Simulation summary

When the (101) surface of MoFe2Pt3 (P4/mmm) (10.5 Å film) is calculated with hybrid DFT (HSE06) (remark: doubtful: it includes the strain energy of another functional's geometry), the surface energy is 2.24 J/m2.
We ran hybrid DFT (HSE06) on an AlNbC2(11-20) slab (R-3m, No. 166) (7.8 Å thick film) (remark: doubtful: it includes the strain energy of another functional's geometry) and found that its surface energy is 3.07 J/m2.
We ran DFT-PBEsol on a PtPd5(11-20) slab (P-6m2, No. 187) (6.8 Å thick film) and found that its surface energy is 1.96 J/m2.
We ran DFT (r2SCAN) on a BaSr3S4(110) slab (P4/mmm, No. 123) (15.2 Å thick film) and found that its surface energy is 0.40 J/m2.
We ran DFT (r2SCAN) on a Cu3Al5(100) slab (C2/m, No. 12) (9.2 Å thick film) and found that its surface energy is 1.10 J/m2.
When the (100) surface of PtNi3 (I4/mmm) (3.6 Å film) is calculated with DFT (r2SCAN), the surface energy is 2.36 J/m2.
We ran DFT (r2SCAN) on an Y2CuAs2(11-20) slab (P63/mmc, No. 194) (6.1 Å thick film) and found that its surface energy is 1.37 J/m2.
When a B19 TiPd(100) slab (Pmma, No. 51) (11.3 Å thick film) is calculated with DFT-PBEsol, the surface energy is 2.00 J/m2.